formula	system	theory	remark	log10 of the pseudo-first-order rate constant (s⁻¹) for reaction of a free site with the gas at 1 Torr and 400 °C	log10 of the pseudo-first-order rate constant (s⁻¹) for reaction of a free site with the gas at 1 Torr and 550 °C	log10 of the pseudo-first-order rate constant (s⁻¹) for reaction of a free site with the gas at 1 Torr and 700 °C	common logarithm of the rate coefficient in s⁻¹ for reaction from the adsorbed state at T = 400 °C	common logarithm of the rate coefficient in s⁻¹ for reaction from the adsorbed state at T = 550 °C	common logarithm of the rate coefficient in s⁻¹ for reaction from the adsorbed state at T = 700 °C
clean mixed-dimer 2×4 reconstruction of InP(001)	reaction Bi(CH3)3(g) → Bi(CH3)2* + CH3* (dissociative adsorption; Bi(CH3)2 goes to the In atom and CH3 to the P atom) at the two atoms of one dimer (bare In and bare P), lateral cell size 2.77 nm²	transition-state theory on HSE06-D3(BJ)//r2SCAN+rVV10	r2SCAN+rVV10 missed its lab check on barriers	-9.9	-7.7	-6.2	-4.2	-1.1	1.0